{"formula": "O⁻ + PtBr⁺ ion-pair channel of gas-phase PtOBr under electron impact", "xc": "r²SCAN-D4//ωB97X-D3(BJ)", "remark": "not checked against measurements; a ground state's spin is unsure", "0 K thermochemical threshold energy [eV]": 12.30}